We ran r²SCAN+rVV10 on amorphous Si63Al22B10Y5 oxynitride with 40% N (remark: a learned potential made the glass) and found that its density is 2.873 g/cm³, its Young's modulus is 138 GPa, its mean coordination of the cations is 4.11, its mean bond length is 1.761 Å and its formation energy is -2.18 eV/atom.

When amorphous In90Mg10 oxide is calculated with r²SCAN with HSE06's shift (remark: a learned potential made the glass), the refractive index at 633 nm is 2.108.